Crystal	Space group	Case	Theory	Result
HoIr₂	Fd-3m, cubic	(100) slab, terminated by Ho over 2 Ir	r²SCAN	work function 3.3 eV
C₁₂H₁₆CaK₂N₁₂O₁₆	C2/m, monoclinic	O-on-N antisite, site 4g at 0 0.15 0	r2SCAN+rVV10 with HSE06 band edges	unpaired-spin count for q = +1 0.00; unpaired-spin count for q = -1 0.00; unpaired-spin count for q = -2 1
LaMnCuGe2	I-4m2	(001) surface, ending in half a plane of La over Ge	r²SCAN	isotropic surface stress f (tensile positive) 0.9 N/m
rhombohedral Br₃Cr	-	(10-17) slab, terminated by Br over Br, Br, Cr, Br and Cr	r2SCAN+U+rVV10	displacement of surface bromine atoms away from the middle of the slab -0.46 Å